First-principles data

At the a learned potential, Reuss's bound at 300 K, on a structure that the potential relaxed and DFT didn't level, Ni₃CoO₄ in I4/mmm shows a MLFF Reuss bound on the bulk modulus at room temperature of 201.0 GPa.
At the a learned potential, Reuss's bound at 300 K, on a structure that the potential relaxed and DFT didn't level, Ti₄ON₄ in I4/m shows a MLFF Reuss bound on the bulk modulus at room temperature of 244.8 GPa.
According to a learned potential, Reuss's bound at 300 K, on a structure that the potential relaxed and DFT didn't, YNiZn₄ in Cccm has a MLFF Reuss bound on the bulk modulus at room temperature of 89.9 GPa.